formula	theory	remark	result
Ta₀.₇₁Hf₀.₁₇Zr₀.₁₂O₂.₃₅₅ glass	r²SCAN+rVV10	a learned potential made the glass	vibrational specific heat (harmonic, T = 100 K) 0.128 J/g·K; vibrational specific heat (harmonic, T = 150 K) 0.189 J/g·K; vibrational specific heat (harmonic, T = 200 K) 0.237 J/g·K; vibrational specific heat (harmonic, T = 250 K) 0.273 J/g·K; vibrational specific heat (harmonic, T = 300 K) 0.300 J/g·K; vibrational specific heat (harmonic, T = 400 K) 0.335 J/g·K
amorphous Si71Al29 oxynitride with 71% N	r²SCAN+rVV10	a learned potential made the glass	vibrational specific heat (harmonic, T = 500 K) 0.971 J/g·K; vibrational specific heat (harmonic, T = 600 K) 1.04 J/g·K
Ge₄₈Se₁₆Sn₁₃Te₂₃ glass	r²SCAN+rVV10	a learned potential made the glass	vibrational specific heat (harmonic, T = 100 K) 0.200 J/g·K; vibrational specific heat (harmonic, T = 150 K) 0.232 J/g·K; vibrational specific heat (harmonic, T = 200 K) 0.247 J/g·K; vibrational specific heat (harmonic, T = 250 K) 0.255 J/g·K; vibrational specific heat (harmonic, T = 300 K) 0.259 J/g·K; vibrational specific heat (harmonic, T = 400 K) 0.264 J/g·K
amorphous Si3N4	r²SCAN+rVV10	a learned potential made the glass	vibrational specific heat (harmonic, T = 500 K) 0.951 J/g·K; vibrational specific heat (harmonic, T = 600 K) 1.02 J/g·K
amorphous Al56Zr26Hf18 oxide	r²SCAN+rVV10	a learned potential made the glass	vibrational specific heat (harmonic, T = 500 K) 0.594 J/g·K; vibrational specific heat (harmonic, T = 600 K) 0.620 J/g·K
amorphous As50Sn15Sb5Se30	r²SCAN+rVV10	a learned potential made the glass	vibrational specific heat (harmonic, T = 100 K) 0.213 J/g·K; vibrational specific heat (harmonic, T = 150 K) 0.250 J/g·K; vibrational specific heat (harmonic, T = 200 K) 0.267 J/g·K; vibrational specific heat (harmonic, T = 250 K) 0.276 J/g·K; vibrational specific heat (harmonic, T = 300 K) 0.281 J/g·K; vibrational specific heat (harmonic, T = 400 K) 0.286 J/g·K
As₀.₅Te₀.₅ glass	r²SCAN+rVV10	a learned potential made the glass	vibrational specific heat (harmonic, T = 100 K) 0.189 J/g·K; vibrational specific heat (harmonic, T = 150 K) 0.216 J/g·K; vibrational specific heat (harmonic, T = 200 K) 0.228 J/g·K; vibrational specific heat (harmonic, T = 250 K) 0.234 J/g·K; vibrational specific heat (harmonic, T = 300 K) 0.238 J/g·K; vibrational specific heat (harmonic, T = 400 K) 0.241 J/g·K
Al₀.₅₉P₀.₂₃Si₀.₁₈O₁.₈₂ glass	r²SCAN+rVV10	a learned potential made the glass	vibrational specific heat (harmonic, T = 100 K) 0.252 J/g·K; vibrational specific heat (harmonic, T = 150 K) 0.411 J/g·K; vibrational specific heat (harmonic, T = 200 K) 0.547 J/g·K; vibrational specific heat (harmonic, T = 250 K) 0.661 J/g·K; vibrational specific heat (harmonic, T = 300 K) 0.755 J/g·K; vibrational specific heat (harmonic, T = 400 K) 0.892 J/g·K
Ge₂₂Se₃₉Te₃₉ glass	r²SCAN+rVV10	a learned potential made the glass	vibrational specific heat (harmonic, T = 100 K) 0.191 J/g·K; vibrational specific heat (harmonic, T = 150 K) 0.221 J/g·K; vibrational specific heat (harmonic, T = 200 K) 0.235 J/g·K; vibrational specific heat (harmonic, T = 250 K) 0.243 J/g·K; vibrational specific heat (harmonic, T = 300 K) 0.247 J/g·K; vibrational specific heat (harmonic, T = 400 K) 0.252 J/g·K
Ge₁₈Sb₆Se₇₆ glass	r²SCAN+rVV10	a learned potential made the glass	vibrational specific heat (harmonic, T = 100 K) 0.216 J/g·K; vibrational specific heat (harmonic, T = 150 K) 0.256 J/g·K; vibrational specific heat (harmonic, T = 200 K) 0.277 J/g·K; vibrational specific heat (harmonic, T = 250 K) 0.288 J/g·K; vibrational specific heat (harmonic, T = 300 K) 0.294 J/g·K; vibrational specific heat (harmonic, T = 400 K) 0.301 J/g·K
SiBaMgOxNy glass (Si:Ba:Mg = 59:28:13, O:N = 57:43)	r²SCAN+rVV10	a learned potential made the glass	vibrational specific heat (harmonic, T = 100 K) 0.198 J/g·K; vibrational specific heat (harmonic, T = 150 K) 0.292 J/g·K; vibrational specific heat (harmonic, T = 200 K) 0.369 J/g·K; vibrational specific heat (harmonic, T = 250 K) 0.433 J/g·K; vibrational specific heat (harmonic, T = 300 K) 0.485 J/g·K; vibrational specific heat (harmonic, T = 400 K) 0.561 J/g·K
(Al₂O₃)₀.₆₂₅(P₂O₅)₀.₃₇₅ glass	r²SCAN+rVV10	a learned potential made the glass	vibrational specific heat (harmonic, T = 500 K) 0.976 J/g·K; vibrational specific heat (harmonic, T = 600 K) 1.04 J/g·K
glassy Al₁₈Nb₆W₇₆	DFT (r2SCAN)	a learned potential made the glass; some cells are partly ordered	vibrational specific heat (harmonic, T = 500 K) 0.162 J/g·K; vibrational specific heat (harmonic, T = 600 K) 0.163 J/g·K
amorphous Al71Nb29 oxide	r²SCAN+rVV10	a learned potential made the glass	vibrational specific heat (harmonic, T = 100 K) 0.200 J/g·K; vibrational specific heat (harmonic, T = 150 K) 0.339 J/g·K; vibrational specific heat (harmonic, T = 200 K) 0.457 J/g·K; vibrational specific heat (harmonic, T = 250 K) 0.553 J/g·K; vibrational specific heat (harmonic, T = 300 K) 0.627 J/g·K; vibrational specific heat (harmonic, T = 400 K) 0.728 J/g·K
Ge₃₁Sb₇Se₃₀Te₃₂ glass	r²SCAN+rVV10	a learned potential made the glass	vibrational specific heat (harmonic, T = 500 K) 0.257 J/g·K; vibrational specific heat (harmonic, T = 600 K) 0.258 J/g·K
glassy Nb₀.₇Si₀.₃	DFT (r2SCAN)	a learned potential made the glass	vibrational specific heat (harmonic, T = 100 K) 0.178 J/g·K; vibrational specific heat (harmonic, T = 150 K) 0.240 J/g·K; vibrational specific heat (harmonic, T = 200 K) 0.275 J/g·K; vibrational specific heat (harmonic, T = 250 K) 0.295 J/g·K; vibrational specific heat (harmonic, T = 300 K) 0.307 J/g·K; vibrational specific heat (harmonic, T = 400 K) 0.320 J/g·K
C₂₆H₂₄O₆Si₄₄ glass (2.116 g/cm3)	r²SCAN+rVV10	a learned potential made the glass	vibrational specific heat (harmonic, T = 100 K) 0.231 J/g·K; vibrational specific heat (harmonic, T = 150 K) 0.406 J/g·K; vibrational specific heat (harmonic, T = 200 K) 0.568 J/g·K; vibrational specific heat (harmonic, T = 250 K) 0.709 J/g·K; vibrational specific heat (harmonic, T = 300 K) 0.827 J/g·K; vibrational specific heat (harmonic, T = 400 K) 1.00 J/g·K
As₂₂Ga₂₀S₂₂Se₃₆ glass	r²SCAN+rVV10	a learned potential made the glass	vibrational specific heat (harmonic, T = 100 K) 0.238 J/g·K; vibrational specific heat (harmonic, T = 150 K) 0.295 J/g·K; vibrational specific heat (harmonic, T = 200 K) 0.325 J/g·K; vibrational specific heat (harmonic, T = 250 K) 0.342 J/g·K; vibrational specific heat (harmonic, T = 300 K) 0.352 J/g·K; vibrational specific heat (harmonic, T = 400 K) 0.363 J/g·K
HfAlOxNy glass (Hf:Al = 85:15, O:N = 78:22)	r²SCAN+rVV10	a learned potential made the glass	vibrational specific heat (harmonic, T = 100 K) 0.116 J/g·K; vibrational specific heat (harmonic, T = 150 K) 0.171 J/g·K; vibrational specific heat (harmonic, T = 200 K) 0.217 J/g·K; vibrational specific heat (harmonic, T = 250 K) 0.251 J/g·K; vibrational specific heat (harmonic, T = 300 K) 0.277 J/g·K; vibrational specific heat (harmonic, T = 400 K) 0.311 J/g·K
glassy Co₇₄P₁₈Zr₈	DFT (r2SCAN)	a learned potential made the glass	vibrational specific heat (harmonic, T = 100 K) 0.232 J/g·K; vibrational specific heat (harmonic, T = 150 K) 0.315 J/g·K; vibrational specific heat (harmonic, T = 200 K) 0.359 J/g·K; vibrational specific heat (harmonic, T = 250 K) 0.385 J/g·K; vibrational specific heat (harmonic, T = 300 K) 0.401 J/g·K; vibrational specific heat (harmonic, T = 400 K) 0.417 J/g·K
amorphous B60N40 at 2.316 g/cm³	r²SCAN+rVV10	a learned potential made the glass	vibrational specific heat (harmonic, T = 500 K) 1.40 J/g·K; vibrational specific heat (harmonic, T = 600 K) 1.55 J/g·K
amorphous In70Sn18W12 oxide	r²SCAN+rVV10	a learned potential made the glass	vibrational specific heat (harmonic, T = 500 K) 0.409 J/g·K; vibrational specific heat (harmonic, T = 600 K) 0.422 J/g·K
glassy Co₆₅Hf₁₀Nb₂₀Si₅	DFT (r2SCAN)	a learned potential made the glass	vibrational specific heat (harmonic, T = 500 K) 0.318 J/g·K; vibrational specific heat (harmonic, T = 600 K) 0.321 J/g·K
amorphous Co63B27W10	DFT (r2SCAN)	a learned potential made the glass	vibrational specific heat (harmonic, T = 500 K) 0.398 J/g·K; vibrational specific heat (harmonic, T = 600 K) 0.406 J/g·K
glassy B₂₈Mo₆₂Si₁₀	DFT (r2SCAN)	a learned potential made the glass	vibrational specific heat (harmonic, T = 500 K) 0.354 J/g·K; vibrational specific heat (harmonic, T = 600 K) 0.362 J/g·K
AlBaOxNy glass (Al:Ba = 61:39, O:N = 83:17)	r²SCAN+rVV10	a learned potential made the glass	vibrational specific heat (harmonic, T = 500 K) 0.539 J/g·K; vibrational specific heat (harmonic, T = 600 K) 0.560 J/g·K
amorphous Hf64Sc28Zr8 oxynitride with 22% N	r²SCAN+rVV10	a learned potential made the glass	vibrational specific heat (harmonic, T = 500 K) 0.373 J/g·K; vibrational specific heat (harmonic, T = 600 K) 0.385 J/g·K
Sn₀.₄₂Zn₀.₂₇Al₀.₂₅Ga₀.₀₆O₁.₅₇₅ glass	r²SCAN+rVV10	a learned potential made the glass	vibrational specific heat (harmonic, T = 500 K) 0.547 J/g·K; vibrational specific heat (harmonic, T = 600 K) 0.567 J/g·K
amorphous Sb40Se34Te26	r²SCAN+rVV10	a learned potential made the glass	vibrational specific heat (harmonic, T = 500 K) 0.227 J/g·K; vibrational specific heat (harmonic, T = 600 K) 0.228 J/g·K
amorphous Si95H5 at 2.381 g/cm³	r²SCAN+rVV10	a learned potential made the glass	vibrational specific heat (harmonic, T = 500 K) 0.842 J/g·K; vibrational specific heat (harmonic, T = 600 K) 0.866 J/g·K
amorphous Fe34Co28P24Si14	DFT (r2SCAN)	a learned potential made the glass	vibrational specific heat (harmonic, T = 100 K) 0.239 J/g·K; vibrational specific heat (harmonic, T = 150 K) 0.345 J/g·K; vibrational specific heat (harmonic, T = 200 K) 0.407 J/g·K; vibrational specific heat (harmonic, T = 250 K) 0.445 J/g·K; vibrational specific heat (harmonic, T = 300 K) 0.468 J/g·K; vibrational specific heat (harmonic, T = 400 K) 0.494 J/g·K
amorphous Al89Si11 oxynitride with 42% N	r²SCAN+rVV10	a learned potential made the glass	vibrational specific heat (harmonic, T = 500 K) 1.00 J/g·K; vibrational specific heat (harmonic, T = 600 K) 1.06 J/g·K